DFT results

Calculations on the (10-11) surface of Ba2N [R-3m] (ending in Ba over N) with r2SCAN+rVV10 yield a tensile surface stress averaged over directions of 0.4 N/m.

Calculations on the (100) surface of monoclinic Mn5O8 [C2/m, No. 12] (top layer Mn, then 4 O) with r2SCAN+U yield a tensile surface stress averaged over directions of -2.0 N/m.

With r2SCAN+rVV10, we obtain for the (110) surface of monoclinic Eu3Al2As4 [C2/c, No. 15] (top layer AlAs, then Eu) a tensile surface stress averaged over directions of 0.8 N/m.

Calculations on the (001) surface of triclinic NaYbP2S6 [P-1, No. 2] (top layer S (out of PS), then S and P) with r2SCAN+rVV10 yield a tensile surface stress averaged over directions of 0.0 N/m.